Relaxed structures from a DFT study of the gas-phase protolysis TaCp(CO)4 + HCl → TaCl(CO)4 + CpH

They can include metastable forms and fragments. Learned potentials proposed many of the starting structures.

The products' complex (9 C, 1 Cl, 6 H, 4 O and 1 Ta atoms, singlet), relaxed in ωB97X-D3(BJ):
21
pbc="F F F"
Ta 0.441 -0.542 -0.456
C 0.206 0.3 1.84
H 0.956 0.062 2.596
C -0.845 -0.56 1.506
H -1.049 -1.532 1.956
C -1.589 0.048 0.418
H -2.543 -0.3 0.025
C -0.926 1.3 0.144
H -1.366 2.04 -0.527
C -0.164 1.708 1.394
H -0.812 2.211 2.142
C 1.916 1.027 -0.462
O 2.701 1.849 -0.473
C -0.568 -2.455 -0.489
O -1.105 -3.457 -0.51
C 1.497 -1.274 -2.295
O 2.044 -1.674 -3.2
C -0.618 0.175 -2.147
O -1.209 0.598 -3.033
Cl 2.342 -1.893 0.365
H 0.692 2.369 1.207
